Calculated properties

We ran r²SCAN on HfAu2Al (Fm-3m) and found that its volume is 17.8 Å³/atom.
We ran MACE-MPA-0 (machine-learned potential) on BaSc2Y (P4/mmm) and found that its volume is 34.3 Å³/atom.